Calculated properties

With DFT-PBE, we obtain for O6 Sn1 Sr2 Ti1 (I4/m) a ΔH_f of -2.66 eV atom⁻¹.

Calculations on Mo6CaS8 (R-3) with PET-OMat-S (machine-learned potential) yield a ΔH_f of -0.91 eV atom⁻¹.

With DFT (r2SCAN), we obtain for I2 K1 Tl1 (P-3m1) a ΔH_f of -1.33 eV atom⁻¹.

With DFT-PBE, we obtain for AgAlTe2 (R-3m) a ΔH_f of -0.21 eV atom⁻¹.

Calculations on PbHf2SiO8 (Pm) with DFT-PBEsol yield a ΔH_f of -2.64 eV atom⁻¹.

With TPSS, we obtain for Hf3 N8 Si3 (Imm2) (remark: doubtful: it includes the strain energy of another functional's geometry) a ΔH_f of -1.12 eV atom⁻¹.

Calculations on Ba5 Co2 O10 Sb1 (P1) with PBE+U yield a ΔH_f of -2.44 eV atom⁻¹.

Calculations on Ag1 Zr2 (Cmmm) with DFT-PBE yield a ΔH_f of 0.05 eV atom⁻¹.

Calculations on Sr2HfSnO6 (I4/m) with DFT (r2SCAN) (remark: doubtful: it includes the strain energy of another functional's geometry) yield a ΔH_f of -3.07 eV atom⁻¹.

With vdW-DF-C09, we obtain for Ga1 In2 Sb3 (P-3m1) (remark: doubtful: it includes the strain energy of another functional's geometry) a ΔH_f of 0.02 eV atom⁻¹.

Calculations on Cu1 O3 Sn1 (R-3) with DFT (LDA) (remark: doubtful: it includes the strain energy of another functional's geometry) yield a ΔH_f of -1.27 eV atom⁻¹.

Calculations on CrN (I4/mmm) with DFT-PBE (remark: doubtful: it includes the strain energy of another functional's geometry) yield a ΔH_f of -0.15 eV atom⁻¹. In experiments on CrN (Fm-3m), the formation enthalpy is -117.2 kJ/mol (298 K).